First-principles data

We ran DFT (r2SCAN) on hydrogen in an interstitial position complexed with substitutional phosphorus on the silicon site (H$_{i}$–P$_{Si}$) in beta-Si$_3$N$_4$ [P6$_3$/m] (charge 0, Cs symmetry, local vibrational mode: the highest of 3, mainly a stretch of N-H) and found that its change in harmonic wavenumber upon deuteration at the defect's H site is -985.9 cm⁻¹, its harmonic H/D frequency ratio with the defect's H replaced by D is 1.371 and its harmonic wavenumber shift Δν for ¹⁵N-for-¹⁴N substitution at one nitrogen atom 1.00 Å from the defect's hydrogen is -7.4 cm⁻¹.
When an O atom (neighbours Ga at 1.86 Å (which has 5 O), Zn at 1.93 Å (4 O), Zn at 1.98 Å (5 O)) in amorphous InGaZnO$_4$ (defect-free, quenched sample 6, 1 eV broadening, energy scale calibrated to ZnO's measured peak) is calculated with LAK with a full core hole on r²SCAN geometries (remark: not checked against measurements; a learned potential made the glass), the O K-edge absorption intensity at the top of peak 1 of 4 (as a cross section) is 1.15 Mb, the O K-edge XAS intensity at the top of peak 2 of 4 (as a cross section) is 0.72 Mb, the maximum cross-section of the 3rd of 4 peaks in the O K-edge absorption spectrum is 0.83 Mb and the maximum cross-section of the 4th of 4 peaks in the O K-edge absorption spectrum is 0.39 Mb.
We ran HSE06 on r²SCAN geometries on an O vacancy (charge +1; the missing O was bonded to 1 In and 3 Zn; nearest metals Zn at 1.9 Å, Zn at 2.4 Å, In at 2.4 Å, Zn at 2.5 Å and In at 3.3 Å) in amorphous oxide of In and Zn in the atomic ratio 2:1 (remark: not checked against measurements; a learned potential made the glass; this form is never the stable one in HSE06) and found that its rms EPR linewidth ΔB$_{rms}$ (whole pattern, In, Ga and H hyperfine structure) is 425.4 mT, its root-mean-square width of the entire electron spin resonance spectrum arising from indium, gallium and hydrogen hyperfine interactions (neglecting the nucleus that broadens it most) is 8.6 mT and its effective fraction of the ~170-atom cell over which the spin is delocalised (participation ratio) is 0.032.
When an interstitial hydrogen atom in a metal–insulator–metal structure of orthorhombic Hf$_{0.5}$Zr$_{0.5}$O$_2$ and W(001) electrodes (8.1 Å from the electrode's outer plane at interface 1, in the orthorhombic Hf0.5Zr0.5O2, 7.5×10¹³ per cm²) is calculated with LAK (remark: one site in one model), the stable charge state for E$_F$ at the electrode Fermi level is -1 e, the defect-to-electrode electron transfer (Bader charge analysis) is -0.23 and the Bader partial charge of H is -0.57 e.